{"formula": "Sc_Al–O_N pair at the 180° (10-10) domain wall in wurtzite AlN", "case": "zigzag IDB*, defect charge +1 e, positions (0.333, 0.667, 0) and (0.333, 0.667, -0.5) in fractions of the non-polar parent unit cell, 1 defect/93 Å² of domain wall, wall constrained to stay flat while moving", "xc": "r²SCAN+rVV10", "remark": "not checked against measurements", "E_b of the pristine domain wall (same wall area) [eV]": 3.109}
{"formula": "vacancy of Li at the 180° domain wall on (11-20) in R3c LiTaO3", "case": "Y domain wall, defect in charge state -1 at fractional (0.25, 0.25, 0.25) of the non-polar rhombohedral parent cell, 81 Å² of wall area per defect", "xc": "r²SCAN on r²SCAN+rVV10 geometries", "remark": "not checked against measurements", "E_b of the pristine domain wall (same wall area) [eV]": 0.116}